With PBEsol, we obtain for W<sub>2</sub>IrRh (110) (space group P4/mmm) (3.9 Å slab) a surface energy of 3.4 J m⁻².
Calculations on Hf<sub>Ti</sub> in TiNi<sub>7</sub> (space group Fm-3m) (1 in every 4 substituted) with HISS yield a largest single-site spin moment (m<sub>max</sub>) of 1.205 Bohr magnetons.
Calculations on Ca<sub>2</sub>Ni (001) (space group Cmcm) (9.9 Å slab) with r²SCAN yield a DOS within ~0.2 eV of E<sub>F</sub> of 0.720 states/eV per atom.
Calculations on Ca<sub>Hf</sub> (14-fold site) in Hf<sub>3</sub>AlN (space group Cmcm) (5.56% Ca-doped) with mBEEF yield a DOS within ~0.4 eV of E<sub>F</sub> of 0.495 states/eV per atom.
Calculations on Mn2FePtNi2 (space group P4mm) with PBEsol yield a C13 of 172.8 GPa, a C33 of 245.4 GPa, a C44 of 119.7 GPa, a largest single-site spin moment (m<sub>max</sub>) of 3.489 Bohr magnetons, a Poisson's ratio (Voigt–Reuss–Hill average) of 0.314 and a v<sub>L</sub> (polycrystal) of 5.244 km/s.
With PET-OMat-S (machine-learned potential), we obtain for a neutral Sn vacancy (8-fold site) in SrAu3Sn2 (space group P-1) (24-atom cell, from the pure elements) a defect formation energy of 1.1 eV.
Calculations on W<sub>Mo</sub> (site 2 of 4) in TaMo<sub>7</sub> (space group R-3m) (1 in every 28 substituted) with vdW-DF-cx yield a DOS within ~0.4 eV of E<sub>F</sub> of 0.540 states/eV per atom.
With PBEsol, we obtain for the (10-11) surface of Ca4Ga2Al (space group R-3m) (8.7 Å film) an E<sub>vac</sub> − E<sub>F</sub> of 2.9 eV.
Calculations on TaSn<sub>2</sub> (010) (space group Fddd) (9.8 Å slab) with r²SCAN yield an average nearest-neighbour interatomic distance of 2.801 Å, a slab thickness between the outermost nuclei of 8.563 Å and a shortest interatomic distance of 2.691 Å.
With HSE06, we obtain for Mn<sub>W</sub> in V<sub>6</sub>WGe (space group Pm-3) (1 in every 4 substituted) a substitution energy of 1.3 eV.
With optB88-vdW, we obtain for Hf<sub>Ag</sub> in Ag<sub>2</sub>O<sub>3</sub> (space group Fdd2) (1 in every 12 substituted) (remark: doubtful: it includes the strain energy of another functional's geometry) a substitution energy of -10.3 eV.
With r2SCAN+rVV10, we obtain for Ag<sub>3</sub>Sn (space group Pm-3m) (remark: doubtful) a DOS within ~0.4 eV of E<sub>F</sub> of 0.270 states/eV per atom.
With r2SCAN+D3(BJ), we obtain for neutral B<sub>i</sub> in Sc<sub>3</sub>InHf<sub>2</sub>N<sub>6</sub> (space group Pm) (24 atoms per supercell) a DOS within ~0.4 eV of E<sub>F</sub> of 0.198 states/eV per atom.
With r²SCAN, we obtain for neutral Se<sub>Te</sub> in Cu<sub>2</sub>HgSnSe<sub>2</sub>Te<sub>2</sub> (space group Fmm2) (vs. pure elements, 32 atoms/cell) a defect formation energy of -0.3 eV.
With LDA, we obtain for Si<sub>Ge</sub> (site 2 of 5) in Sn<sub>2</sub>Ge<sub>5</sub> (space group P-1) (1 in every 20 substituted) a substitution energy of 0.1 eV.
With PBEsol+DMFT, we obtain for Sr<sub>4</sub>MnRe<sub>3</sub>Si<sub>4</sub> (space group I-42m) (remark: not the ground state) a largest lasting magnetic moment of any d shell in the paramagnetic regime of 3.283 Bohr magnetons and a largest instantaneous d-shell magnetic moment of 3.475 Bohr magnetons.